crystal & space group & system & functional & remark & result \\
\hline
WNbTa$_2$O$_8$ & C2/m & -2.4% isotropic strain within the (001) plane & AM05 & - & DOS within ~0.4 eV of E$_F$ 0.418 states/eV per atom \\
VTiHf$_2$N$_4$ & P4mm & ε_[100] = -3.6%, uniaxial & revTPSS & - & DOS within ~0.2 eV of E$_F$ 0.488 states/eV per atom \\
Sn$_3$Sr$_2$BaO$_9$ & P4/mmm & +3% isotropic strain within the (001) plane & PBEsol+D3 & - & computed band gap 0.63 eV \\
silicon dioxide & P6$_2$22 & - & DFT (r2SCAN) & - & ΔE relative to P6422 0.00 meV atom⁻¹ \\
t-tellurium & - & under an applied pressure of 4 GPa & PBE+D3(BJ) & - & lowest zone-center optical phonon frequency (negative if imaginary) 80.06 cm-1 \\
Ru$_2$CuP$_2$I$_2$ & F-43m & ε_[111] = +0.5%, uniaxial & PET-MAD-S 1.6 (machine-learned potential) & - & strain energy per atom 0.153 meV atom⁻¹; uniaxial normal stress (compression negative) 0.542 GPa \\
Sn$_2$SiGeTe$_8$ & Pmmm & - & DFT (PBEsol) & - & volume 31.6 A^3/atom \\
InYSi$_2$O$_7$ & C2 & - & DFT (PBE) & without LO-TO splitting & maximum zone-center phonon frequency (no LO-TO splitting) 1050 cm-1 \\
Ga$_3$In$_3$N$_4$As$_2$ & Cm & - & DFT (PBEsol) & - & volume 16.7 A^3/atom \\
BaSrHf2O6 & P4/mmm & -0.8% biaxial strain in the (110) plane & DFT (PBE) & - & conduction-band effective mass 0.45 mₑ \\
Ir$_2$GeSi$_2$ & I4/mmm & +2.25% (001) biaxial strain, out-of-plane dimension fixed & revPBE & - & DOS within ~0.2 eV of E$_F$ 0.441 states/eV per atom \\
AgCo & P-6m2 & ε_[11-20] = -2.4%, uniaxial & DFT (LDA) & - & mean transverse normal strain 0.847 % \\
Nb2Co3Ag & R-3m & - & DFT (LDA) & - & computed band gap 0.00 eV \\
Tl2MnGaF7 & Imma & - & PBE+U & - & heat of formation -2.66 eV per atom \\
MgBaOS & R3m & - & DFT (PBE) & - & computed band gap 2.65 eV \\
PtHf$_4$S$_8$TeSe & - & two-dimensional crystal, +0.75% equibiaxial in-plane strain & HSE06@PBE & doubtful: the k-points may have missed a band edge, or a crossing of bands & E$_{vac}$ − E$_{CBM}$ 4.73 eV \\